* Ru₂Ga (I4/mmm): DFT (r2SCAN) mean Bader charge on ruthenium atoms -0.16 e, mean Bader charge on gallium atoms 0.33 e
* C₁₈H₃₀O₂ (P-1): r2SCAN+rVV10 elastic stiffness constant C44 4.5 GPa, elastic stiffness constant C55 9.7 GPa, elastic stiffness constant C66 8.2 GPa, elastic stiffness constant C14 -0.3 GPa, elastic stiffness constant C15 0.8 GPa, elastic stiffness constant C16 -0.7 GPa
* La₃Fe₇Al₂ (R-3m): DFT (r2SCAN) cell volume per atom 17.6 Å^3/atom
* Mg₂Al₂Te₂Se₃ (P-3m1): r2SCAN+rVV10 n-type DOS effective mass 0.94 m0, N_C (300 K) 2.3e+19 cm^-3, ΔE to next CB 0.12 eV, valence-band hole effective mass 1.8 m0, effective hole mass for density of states calculations 5.1 m0, hole effective density of states (Nv) at 300 K 2.9e+20 cm^-3